DFT-LDA predicts that a (110) film of GeSe₂ (≈7-Å-thick layer) (remark: doubtful) has a density of states at the Fermi level of 0.363 states/eV per atom.
DFT (PBE) predicts that Mn3Pt (P63/mmc) has a density of states at the Fermi level of 0.481 states/eV per atom.
DFT (PBEsol) predicts that AgSi4 (Fmmm) has a density of states at the Fermi level of 0.297 states/eV per atom.
DFT (PBEsol) gives NiSi (Pmmn) a density of states at the Fermi level of 0.272 states/eV per atom and an average Fermi velocity of 5.844 10⁵ m/s.
DFT (PBE) gives a (111)-oriented surface of Ni (10.0 Å thick film) a density of states at the Fermi level of 1.696 states/eV per atom, a spin polarization near EF of -80.19 % and a largest atomic spin magnetic moment of 0.648 Bohr magnetons.